Formula & Space group & Case & Theory & Remark & Result \\
\hline
Co1 Te2 Zn1 & P-4m2, No. 115 & (001) plane strained biaxially by +1.5% & B3LYP & - & largest spin moment on one atom 2.260 μB \\
ordered Ge0.25Si0.75O2 & C2, No. 5 & +1.2% strain applied along the [010] axis & PBEsol & - & lattice constant a 7.110 Å; lattice constant b 7.196 Å; lattice constant c 7.016 Å; density 2.636 g/cm³; mean distance to the nearest neighbour 1.633 Å; shortest distance from O to its first shell of neighbours 1.619 Å \\
W2MoReS8 & Pmm2 & - & LAK & doubtful: it includes the strain energy of another functional's geometry & energy of formation -0.75 eV/atom \\
ordered Ga0.5Al0.5Sb & R3m, No. 160 & - & PBE & without LO-TO splitting & top optical phonon 307 cm-1 \\
Al4 Ti1 W1 & Amm2, No. 38 & - & PBEsol & - & lattice constant a 4.023 Å; lattice constant b 3.819 Å; lattice constant c 11.86 Å; density 6.192 g/cm³; mean distance to the nearest neighbour 2.671 Å; shortest distance from Ti to its first shell of neighbours 2.699 Å \\
C1 N3 Nb4 & Pmmm, No. 47 & - & PBEsol & - & volume 10.6 Å³/atom \\
ordered W0.75Mo0.25SSe & P3m1, No. 156 & - & PET-OMat-S+D3(BJ) (machine-learned potential) & - & volume 18.7 Å³/atom \\
O6 Pb2 Sn1 Ta1 & P4/mmm, No. 123 & - & SevenNet-l3i5 (machine-learned potential) & - & energy of formation -1.71 eV/atom \\
half-Heusler MgAuSn & - & - & PET-OMat-S (machine-learned potential) & - & energy of formation -0.44 eV/atom \\
Fe1 Ni4 Pd2 Pt1 & P4mm, No. 99 & - & MACE-MPA-0 (machine-learned potential) & - & bulk modulus 199 GPa \\
Cs2AgYI6 & P4/mmm & - & PET-OMAD-S (machine-learned potential) & without LO-TO splitting & top optical phonon 171 cm-1 \\
Co6 Ge4 Nb1 Si2 & P-6m2, No. 187 & - & r²SCAN & - & energy of formation -0.24 eV/atom \\